trigonal ordered Cd0.5Zn0.5Se0.25Te0.75 (P3m1) was studied in r2SCAN, where its a equals 4.384 Å, its c-axis length equals 14.56 Å, its calculated density equals 5.598 g/cm³ and its ⟨dNN⟩ equals 2.657 Å.

tetragonal SrC2 (I4/mmm) (-4.5% biaxial strain in the (001) plane, other dimensions held) was studied in HSE06, where its calculated VBM–CBM gap equals 2.6 eV.

Within SG4, monoclinic TaNbWCu3 (Pm) is found to have a formation energy from the elements of 0.2 eV per atom.

Within PET-MAD-S 1.6 (machine-learned potential), triclinic ordered MgAs0.5P3.5 (P1) (under biaxial strain of +1% in the (001) plane) is found to have a cell volume per atom of 20 Å^3/atom.

laitakarite (Bi4Se3) (R-3m) was studied in MACE-MPA-0+D3(BJ) (machine-learned potential) (remark: without LO-TO splitting), where its ω_max(Γ) equals 158 cm⁻¹.

TaRuNiCu (P-1) was studied in r2SCAN, where its cell volume per atom equals 13 Å^3/atom.

Within HSE06, Ta3WCo2 (Fmm2) (+1.5% biaxial strain in the (001) plane) is found to have an electronic DOS in a window of about ±0.2 eV centered on the Fermi energy of 0.563 states/eV per atom, a strain energy of 6.393 meV/atom and an average of the two in-plane principal stresses (tension taken as positive) of 4.776 GPa.

Within HSE06+D3, orthorhombic oxygen (Cmme) is found to have a calculated Eg (direct) of 2.181 eV.